DFT results

| formula | symmetry | case | functional | shortest Ba–As bond length, q = +1 [Å] | Ba off-site displacement, q = +1 [Å] | shortest Ba–As bond length, q = 0 [Å] | Ba off-site displacement, q = 0 [Å] | shortest Ba–As bond length, q = -1 [Å] | Ba off-site displacement, q = -1 [Å] |
|---|---|---|---|---|---|---|---|---|---|
| Ga7AlAs8 | F-43m | Ba on Ga's site, an ordered alloy, on the 24g site with 4 As neighbours at a mean 2.46 Å | r2SCAN | 2.90 | 1.10 | 2.93 | 0.95 | 2.97 | 0.91 |